Calculated properties

We ran r2SCAN+rVV10 on the reaction Si-O + H2O → Si-OH + H-O of one molecule with one Si-O bond in phosphosilicate glass with one P to eight Si (modelled as Si32P4O74) (mean over 3 typical bonds) (remark: barely checked against measurements; the glass is a bond-switching model; probably about 0.2 eV too low, to judge by coupled cluster on molecules; at some sites it includes a lasting rearrangement of the glass) and found that its energy of the transition state with respect to the separated reactants (free molecule and glass) is 1.39 eV.
When the gas-phase dissociation SnMe2(CF3)⁻ → SnMe2 + CF3⁻ is calculated with ωB97M-V//ωB97X-D3(BJ) (remark: not checked against measurements), the dissociation energy D_0 is 2.29 eV.
We ran scalar-relativistic CCSD(T) on an isolated neutral Co–Sn atom pair (lowest-lying state found, classical elastic scattering, repulsive part of the interaction, vs. relative kinetic energy) (remark: not checked against measurements; less sure, as one determinant describes the pair poorly) and found that its diffusion cross-section Q⁽¹⁾ at E = 100 eV is 4.39 Å² and its diffusion cross-section Q⁽¹⁾ at E = 300 eV is 2.76 Å².
We ran HSE06-D3(BJ)//r2SCAN+rVV10 on the reaction O-H* + Si(nPr)Cl3 → O-Si(nPr)Cl2* + HCl (Si(nPr)Cl3 = trichloro(propyl)silane) on methylated amorphous SiO2 with 2.8 Si-CH3/nm² and 1.4 OH/nm² (model of SiOCH) (1.45 nm² periodic slab model) (remark: r2SCAN+rVV10 missed its lab check on barriers; one patch of a glass that a learned potential made; the slab may have a lower form) and found that its energy barrier with respect to the adsorbed state is 1.13 eV and its energy of the transition state with respect to the separated reactants is 0.33 eV.
When the gas-phase dissociation BEt2Cl → BEtCl + C2H5 is calculated with CCSD(T)//ωB97X-D3(BJ) (remark: not checked against measurements), the 0 K bond dissociation energy is 4.33 eV.
We ran r2SCAN on HSE06 geometries on a vacancy of O next to a vacancy of O in HfSiO4 (I41/amd) (charge -1, spin 1/2, about C1 symmetry, nucleus: Hf with 6 O at 2.13 to 2.58 Å, with the most spin) (remark: hardly checked against measurements for such a metal; this charge is never the stable one; the orbital term is left out, and may be large; the isotropic part lacks core polarization) and found that its ¹⁷⁷Hf isotropic hyperfine parameter a_iso is -29.8 MHz and its ¹⁷⁷Hf anisotropic hyperfine parameter b (A∥ = a + 2b) is -5.88 MHz.
When a freestanding 1.1 nm thick membrane with (100) surface orientation, made of cobalt monosilicide (P213, No. 198) (thickness: 20 atomic layers, both terminations: Co/Si, cut 0.87 Å above the next Co/Si layer, top-face adsorbate: F (ordered, 5.2 atoms/nm²), T: 300 K, current: in-plane <100> axis of higher conductance, projection: atomic spheres) is calculated with r2SCAN (remark: magnetic here, unlike the bulk, perhaps spuriously; functionals differ widely on its moments), the fraction of the ballistic conductance carried by layer 6 from the top (Si) is 0.3 %, the fraction of the ballistic conductance carried by layer 7 from the top (Si) is 0.6 %, the fraction of the ballistic conductance carried by layer 8 from the top (Co) is 6.5 %, the fraction of the ballistic conductance carried by layer 9 from the top (Co) is 8.3 %, the fraction of the ballistic conductance carried by layer 10 from the top (Si) is 0.4 % and the fraction of the ballistic conductance carried by layer 11 from the top (Si) is 0.5 %.
We ran transition-state theory on rev-vdW-DF2//r2SCAN+rVV10 on tricarbonyl(cycloheptatriene)molybdenum adsorbed on a full inhibitor layer of acetic acid (bound by AcOH + NH2* → C2H3O2* + NH3; 4.3 per nm²) on amorphous Si3N4 with 4.3 NH2 and 4.3 NH per nm² (1.16 nm² cell) (remark: not checked against measurements; one patch of a glass that a learned potential made; the slab has a lower form; with estimated vibrations) and found that its Arrhenius Ea for molecular desorption at 250 °C is 0.65 eV, its lg(k_des/s⁻¹), molecular desorption, T = 150 °C is 10.2, its lg(k_des/s⁻¹), molecular desorption, T = 250 °C is 11.7 and its lg(k_des/s⁻¹), molecular desorption, T = 350 °C is 12.7.
When TiO2:Al,F (rutile, 1 Al_Ti + 1 F_O in 8 f.u.) (lowest-energy configuration found, (110) film epitaxially strained to MoO2, space group P1, axes of the ideal rutile cell with a ≤ b) is calculated with PBEsol on r2SCAN+rVV10 geometries (remark: not checked against measurements), the mean Born effective charge Z*aa of O is -2.55 e, the bb component of the Born effective charge tensor averaged over O sites is -2.50 e, the mean O Born charge Z* parallel to the c axis is -3.31 e, the mean Born effective charge Z*aa of F is -1.35 e, the bb component of the Born effective charge tensor averaged over F sites is -1.52 e and the mean F Born charge Z* parallel to the c axis is -1.76 e.
We ran HSE06 on r2SCAN+rVV10 geometries on polar orthorhombic (Pca21) Hf0.5Zr0.5O2 with Sc on 6.25% of the cation sites and compensating vacancies on 1.56% of the O sites ((001) film at 0% biaxial strain, one quasi-random Hf15Zr15Sc2O63 cell) (remark: not checked against measurements) and found that its computed band gap Eg (counting any defect levels) is 5.03 eV.
When the reaction HfCpCl3 → C5H4Cl3Hf* + H* (by C-H scission, with the H going to the surface's N; HfCpCl3 = trichloro(cyclopentadienyl)hafnium) on clean TiN (100) facet (at a gas pressure of 10 Pa, in a 1.16 nm² simulation cell) is calculated with transition-state theory on rev-vdW-DF2//r2SCAN+rVV10 (remark: this method missed its lab check on sticking probabilities; with estimated vibrations), the log10 of the first-order rate constant for reaction of the adsorbed species, in s⁻¹, at 250 °C is 3.8.
We ran r2SCAN+rVV10//PBE0-D3(BJ) on the gas-phase reaction Al(CH3CH(CH2)CH3)I2 → Al(CH3CHCH2)I2 + CH3 (remark: not checked against measurements) and found that its molar enthalpy of reaction at 298 K is 288.3 kJ mol⁻¹.